r2SCAN+SOC gives IrPtSn4 [P4/mmm] a formation energy from the elements of -0.4 eV atom⁻¹.
HSE06 hybrid DFT gives Cd2ZrO4 [Pbam] a calculated smallest direct gap of 3.019 eV.
HSE06 hybrid DFT gives MgSc3Ir2 [P4/mmm] an average volume per atom of 19 Å^3/atom.
r2SCAN+rVV10 predicts that ZnAl4As4S [R3m] has a calculated smallest direct gap of 1.888 eV.
HSEsol predicts that Ga7AlN5As3 [P3m1] ((0001)-plane biaxial strain: -4.5%) has a calculated electronic band gap of 0.0 eV.
r2SCAN+rVV10 predicts that ScNi4Pb [Cmmm] has a calculated electronic band gap of 0.0 eV.
HSE06 hybrid DFT gives La2MnFeO6 [R-3] (remark: without LO-TO splitting) a highest Γ-point phonon frequency of 651 cm^-1.
DFT (PBEsol) gives MgTaCu2 [P4/mmm] a Debye temperature (elastic) of 313.7 K.
BLYP predicts that MgPtCuGa [F-43m] (remark: without LO-TO splitting) has a highest Γ-point phonon frequency of 273 cm^-1.
MACE-MPA-0 (machine-learned potential) predicts that ZrCd2 [Fddd] (remark: without LO-TO splitting) has a highest Γ-point phonon frequency of 142 cm^-1.
DFT-LDA predicts that TaCu3 [P4/mmm] has a formation energy from the elements of 0.1 eV atom⁻¹.
DFT (PBEsol) gives FePtMnNi5 [P4/mmm] a c13 of 174.2 GPa, a c33 of 303.1 GPa, a c44 of 141.8 GPa, a largest atomic spin magnetic moment of 3.236 μ_B, a ν (Hill average) of 0.295 and a polycrystalline P-wave velocity of 5.716 km/s.
AM05 predicts that Cs2HgClBr3 [Immm] (+1% biaxial strain parallel to (100), zero out-of-plane strain) has a calculated smallest direct gap of 2.050 eV.
optB88-vdW predicts that HfZr4Se10 [P-3m1] has a calculated smallest direct gap of 1.050 eV.
DD-RSH-CAM+SOC predicts that Sn2HfSiO8 [Cmmm] has a calculated electronic band gap of 5.6 eV.
HSE06 hybrid DFT predicts that In2Ga2SeS3 [Pm] has an average volume per atom of 30 Å^3/atom.
r2SCAN meta-GGA predicts that Sc2ZrPdPt2 [C2/c] ((001)-plane biaxial strain: +1%) has a cell parameter a of 5.590 angstrom, a b lattice parameter of 15.26 angstrom, a c of 5.495 angstrom, a calculated density of 9.890 g/cm^3, an average nearest-neighbor distance of 2.754 angstrom and a d_min(Zr–first shell) of 2.747 angstrom.
r2SCAN meta-GGA predicts that NaFe2IO6 [R3] has an average volume per atom of 12 Å^3/atom.
HSE06 hybrid DFT gives Ti4CAs2N [P-3m1] (on the lattice of Ti4CSb2N) a N(E) within ~0.2 eV of EF of 0.418 states/eV per atom.
WC predicts that K2CdF6 [Fm-3m] (on the lattice of Rb2CdF6) (remark: doubtful: a missing or small moment may come from starting with too little spin, or none) has a N(E) within ~0.2 eV of EF of 1.014 states/eV per atom.
LDA (VWN) predicts that Rh3Au [Pm-3m] has a magnetic moment of 0.0 μ_B/atom.
HISS predicts that Be4Zn2S3Se3 [P3m1] has an average volume per atom of 17 Å^3/atom.
DFT (PBEsol) predicts that Hf3Mo2Pd [P4/mmm] has a B0 of 171 GPa.
DFT (PBEsol) gives Ca2Co3Cu [R-3m] a c13 of 51.81 GPa, a c33 of 156.1 GPa, a c44 of 41.44 GPa, a largest atomic spin magnetic moment of 1.294 μ_B, a ν (Hill average) of 0.294 and a polycrystalline P-wave velocity of 5.145 km/s.
DFT (PBEsol) predicts that A15 Nb3Te has an electron-phonon coupling parameter of 0.589 and an electron mean free path at room temperature of 4.211 nm.
HSE06 hybrid DFT gives NbPSe [Immm] a formation energy from the elements of -0.9 eV atom⁻¹.
EAM (force field) gives Ti3Pb [Cmcm] (remark: without LO-TO splitting) a highest Γ-point phonon frequency of 228 cm^-1.
r2SCAN meta-GGA gives Ba4Hf3TiO12 [Amm2] a lowest zone-center optical phonon frequency (negative if imaginary) of 59.82 cm^-1, a one-third of the trace of the high-frequency dielectric tensor of 4.475 and a n_avg (long-wavelength limit, mean over directions) of 2.115.
DFT (PBEsol) gives SrCu3O4 [Cmmm] (-1% uniaxial deformation along [010]) a N(E) within ~0.2 eV of EF of 0.319 states/eV per atom, a spin polarisation of the electronic states near the Fermi level of -0.29 % and a largest atomic spin magnetic moment of 0.164 μ_B.
HSE06 hybrid DFT predicts that Pd3Al [R-3m] has a N(E) within ~0.4 eV of EF of 0.547 states/eV per atom and a maximum zone-centre vibrational frequency of the computational cell of 243.8 cm^-1.
DFT (PBEsol) predicts that BaAg2TiF8 [P2/m] (at 4 GPa) has a calculated smallest direct gap of 1.801 eV.
EAM (force field) predicts that Pt4AuCu [P4/mmm] has a c44 of 55.77 GPa, a ν (Hill average) of 0.395, a polycrystalline P-wave velocity of 3.757 km/s, a polycrystalline transverse sound velocity of 1.564 km/s and a Debye temperature (elastic) of 215.0 K.